{"formula": "NiTaP", "sg": "#62", "case": "lattice parameters b < a < c", "xc": "r2SCAN", "length of lattice vector a [Å]": 6.085, "lattice parameter b [Å]": 3.558, "lattice parameter c [Å]": 7.062}
{"formula": "β-trisilicon tetranitride", "case": "V_N defect, at the N site with 3 Si neighbors (average distance 1.74 Å), spin moment 0 μB in the -1 charge state and 1 μB in the -2 charge state, with the -2 charge state in a metastable structure", "xc": "HISS", "remark": "such values missed their lab check", "PL band width W(0 K) for hole capture by the -2 state [eV]": 0.64}
{"formula": "two-Si-backed N dangling-bond trap near the Si3N4-on-Si(001) interface", "case": "1.4 Å into the a-Si3N4 from interface 2", "xc": "HSE06", "remark": "one site in one model; one charge is only metastable; the glass itself may hold the carrier; this method missed its lab check", "thermodynamic transition level ε(0/-1) relative to the Si valence band maximum [eV]": -0.32}
{"formula": "chlorine loss from adsorbed MoOCl4 (MoOCl4* → MoOCl3* + Cl*) on the Mo/Si-terminated (110) slab of tetragonal MoSi2", "xc": "optB88-vdW//rev-vdW-DF2", "remark": "this method puts whole depositions too far uphill", "ΔE of reaction with adsorbates at infinite separation [eV]": -0.76}
{"formula": "reaction RhHF5* + H* → RhF5* + H2* on the Rh(111) surface", "xc": "RPBE//rev-vdW-DF2", "remark": "this method puts whole depositions too far uphill", "ΔE of reaction with adsorbates at infinite separation [eV]": -0.35}
{"formula": "reaction SiBr* + H* → HBr* + Si* on Si-terminated TiSi(210) (axes b < c < a)", "xc": "optB88-vdW//rev-vdW-DF2", "remark": "the same calculation in rev-vdW-DF2 missed its lab check; only an estimate, as no saddle converged", "energy barrier measured from the isolated adsorbed reactants [eV]": 1.24}
{"formula": "H3O⁺-assisted hydrolytic cleavage of the Si–O linkage of Si(OH)3-OGe(OH)3 (a molecular model of SiGe oxide) in water", "case": "associative attack at 1 molar etchant, with 3 more water molecules included explicitly", "xc": "ωB97M-V/SMD//B3LYP-D4", "remark": "this method missed its lab check; probably too high, as the hydronium must stay beside the bond", "gas-phase ΔEel part of the activation Gibbs energy at 25 °C [kJ/mol]": -39.1, "contribution of implicit solvation to the free energy of activation at 25 °C [kJ/mol]": 33.7, "vibrational zero-point term in the activation Gibbs energy at T = 25 °C [kJ/mol]": 21.5, "thermal enthalpy contribution to ΔG‡ at 25 °C [kJ/mol]": -8.4, "ΔG‡ − ΔH‡ at 25 °C (entropic term, −TΔS‡) [kJ/mol]": 75.3}
{"formula": "H-precovered 4H-SiC(000-1) surface with bilayer steps, bare only where the reaction needs open sites", "case": "reaction H(g) + CH3* → CH2* + H2(g) (abstraction by a radical) at a surface Si atom at a step's edge, neighbouring Si site occupied by H, cell area 2.62 nm²", "xc": "r2SCAN+rVV10", "remark": "this method missed its lab check on barriers; a barrierless path may exist", "ΔE‡ (from the adsorbed state) [eV]": 0.17, "saddle-point energy relative to the separated reactants [eV]": 0.09, "reverse barrier from the adsorbed products [eV]": 0.44, "Ea,overall incl. desorption (largest energy increase from any state to a later one) [eV]": 0.17}